DFT results

Crystal	Space group	Theory	Result
HfNb2Mo	Immm	r²SCAN	absolute value of the nuclear quadrupole coupling constant of niobium 9.06 MHz; max. NQR freq. (Nb) 1.50 MHz; main component Vzz of the EFG tensor at Mo -1.80 ×10²¹ V/m²; asymmetry parameter η of the Mo EFG tensor 0.93; absolute value of the nuclear quadrupole coupling constant of molybdenum 0.958 MHz; max. NQR freq. (Mo) 0.256 MHz
TaVB2	Amm2	r²SCAN	absolute value of the nuclear quadrupole coupling constant of vanadium 1.89 MHz; max. NQR freq. (V) 0.372 MHz
SrPd4Te2	P42/mnm	r²SCAN	absolute value of the nuclear quadrupole coupling constant of palladium 27.6 MHz; max. NQR freq. (Pd) 8.29 MHz; main component Vzz of the EFG tensor at Te -39.5 ×10²¹ V/m²; asymmetry parameter η of the Te EFG tensor 0.52
Sr2PdIn8	P4/mmm	r²SCAN	absolute value of the nuclear quadrupole coupling constant of palladium 19.3 MHz; max. NQR freq. (Pd) 5.79 MHz